DFT results

Calculations on P_N in aluminum nitride (AlN) (spin-1/2 defect with charge +1 in a roughly C_3v configuration) with PBEsol on HSE06 geometries yield a net spin on all the Al atoms of 0.13 electrons, a net spin on all the N atoms of 0.43 electrons and a net spin on all the P atoms of 0.43 electrons.

Calculations on V_Al in theta-alumina (+2 charge state, spin-3/2, at the Al site with 4 O neighbors at an average distance of 1.77 Å, near-C1 symmetry) with HSE (remark: a lower, rearranged state exists; the state is in doubt; the ground state is unsure) yield a net spin on all the Al atoms of -0.04 electrons and a net spin on all the O atoms of 3.04 electrons.